With r2SCAN, we obtain for BaBe$_2$Si$_2$O$_7$ in No. 31 a density of 4.01 g/cm³, an energy above competing phases of -40 meV/atom and a cohesive energy of 6.37 eV/atom. In experiments on BaBe2Si2O7 (barylite), the density is 4.027 g/cm³. With r2SCAN, we obtain for FeCo$_6$ in No. 148 a density of 8.88 g/cm³, an energy above competing phases of 59 meV/atom, a cohesive energy of 4.72 eV/atom and a states at Fermi level of 0.73 per eV per atom. With r2SCAN, we obtain for SrPd$_2$Zn$_9$ in No. 141 a density of 7.57 g/cm³, an energy above competing phases of 6 meV/atom, a cohesive energy of 2.29 eV/atom and a states at Fermi level of 0.49 per eV per atom. With r2SCAN+U, we obtain for In$_3$VO$_6$ in No. 73 a density of 6.56 g/cm³. Calculations on HgZn$_3$S$_4$ in No. 31 with r2SCAN yield a density of 5.19 g/cm³, an energy above competing phases of 16 meV/atom and a cohesive energy of 2.87 eV/atom. Calculations on Sr$_2$Pd$_3$Bi$_4$ in No. 139 with r2SCAN yield a density of 9.11 g/cm³, an energy above competing phases of -7 meV/atom, a cohesive energy of 3.44 eV/atom and a states at Fermi level of 0.38 per eV per atom. With r2SCAN+rVV10, we obtain for Bi$_3$SbSe$_6$ in No. 160 a density of 7.09 g/cm³, an energy above competing phases of 8 meV/atom and a cohesive energy of 3.06 eV/atom. Calculations on ZrMoAl in No. 38 with r2SCAN yield a density of 6.63 g/cm³, an energy above competing phases of 22 meV/atom, a cohesive energy of 5.33 eV/atom and a states at Fermi level of 0.85 per eV per atom. With r2SCAN, we obtain for CaCu2Si in P63/mmc a density of 4.58 g/cm³, an energy above competing phases of -4 meV/atom, a cohesive energy of 3.98 eV/atom and a states at Fermi level of 0.30 per eV per atom. With r2SCAN+U, we obtain for Ni4TiGeO8 in Immm a density of 5.51 g/cm³ and an energy above competing phases of 95 meV/atom. With r2SCAN, we obtain for Pd$_7$B$_3$ in No. 186 a density of 10.47 g/cm³, an energy above competing phases of 26 meV/atom, a cohesive energy of 4.97 eV/atom and a states at Fermi level of 0.35 per eV per atom. With r2SCAN, we obtain for GeSiS$_4$ in No. 82 a density of 2.72 g/cm³, an energy above competing phases of 9 meV/atom and a cohesive energy of 3.97 eV/atom. Calculations on Ge$_2$Te$_3$ in No. 162 with optB86b-vdW yield a density of 5.97 g/cm³, an energy above competing phases of 48 meV/atom and a states at Fermi level of 0.43 per eV per atom. Calculations on Mg$_6$SiO$_8$ in No. 225 with r2SCAN yield a density of 3.50 g/cm³, an energy above competing phases of 45 meV/atom and a cohesive energy of 5.49 eV/atom. With r2SCAN, we obtain for TiMoNi6 in Pmm2 a density of 8.96 g/cm³, an energy above competing phases of 18 meV/atom, a cohesive energy of 5.02 eV/atom and a states at Fermi level of 0.76 per eV per atom. Calculations on AgMgInTe$_3$ in No. 8 with r2SCAN+rVV10 yield a density of 5.21 g/cm³, an energy above competing phases of 18 meV/atom and a cohesive energy of 3.07 eV/atom.